Simulation summary

Compound; Space group; Case; Theory; Result
NbCoGe; Pnma; -; DFT (PBEsol); density of states within about 0.4 eV of the Fermi energy 0.610 states/eV per atom
FeN3O3Br; P63mc, no. 186; pressurized to 2 GPa; DD-r2SCANH; computed band gap 3.62 eV